Computed values

Within BEEF-vdW, Zr₂NiS₄ (#8) (uniaxial strain ∥ [010]: -3%) is found to have an average volume per atom of 19.4 A^3/atom.